At the r2SCAN level, a Si vacancy near the SiO2-covered polar faces of 4H-SiC (SiO2/4H-SiC(0001) (Si face) interface 1, site in the 4H-SiC 5.8 Å from the interface, 4 C neighbours) (remark: one site in one model; shallow levels aren't counted; the defect moves or rebonds away from this site) shows a stable charge with the Fermi level at the VBM of 4H-SiC of 2 e and a stable charge with the Fermi level at the CBM of 4H-SiC of -3 e.